Calculated properties

Q: What does r²SCAN give for a neutral vanadium vacancy (Vac_V) in cubic hafnium pyrovanadate (Pa-3) (under vanadium-rich conditions)?
A: The formation energy is 12.2 eV.

Q: What does HSE06 give for a (001)-oriented double perovskite bismuth nickel manganese oxide surface (P2₁/c) (outermost layer BiO, subsurface O, from the bulk band edges)?
A: The ionization potential (IP) is 5.5 eV.

Task: estimate the DD-RSH-CAM result for H at an interstitial site (Hᵢ) in Zr₃Ba₄O₁₀ (I4/mmm).
Answer: E(+/-) - E_VBM 4.20 eV and E_CBM - E(+/-) 1.70 eV

Task: estimate the r²SCAN result for a (20-1)-oriented AlSr₂ surface (C2/m) (outermost layer Sr, subsurface Sr).
Answer: directionally averaged tensile surface stress 0.2 N/m

Task: estimate the r²SCAN result for a (001)-oriented potassium plumbite surface (P-1) (outermost layer K, subsurface Pb).
Answer: surface energy 0.4 J/m^2

Q: What does r2SCAN with HSE06 band edges give for an As antisite on the Al site (As_Al) in Al₅As₃S₃ (Pmm2) (Wyckoff position 1a at (0, 0, 0), chemical potentials most favourable to the defect) (remark: further charges may be stable)?
A: The energy of formation for net charge +2 with the electron chemical potential at the VBM is 0.06 eV, the energy of formation for net charge +1 with the electron chemical potential at the VBM is 0.53 eV and the energy of formation for net charge 0 with the electron chemical potential at the VBM is 1.57 eV.

Task: estimate the r²SCAN result for a (010)-oriented RuAlO₄ surface (P2₁/c) (outermost layer 2 O, subsurface AlRu).
Answer: surface energy 1.4 J/m^2

Q: What does HSE06 give for Ga vacancy in Pr4Ga2O9 (P21/c) (site 4e at 0.28 0.69 0.87) (remark: 4f levels left out)?
A: The E(+/0) - E_VBM is 1.33 eV, the donor ionization energy (+/0) is 3.82 eV, the E(0/3-) - E_VBM is 2.37 eV and the E_CBM - E(0/3-) is 2.78 eV.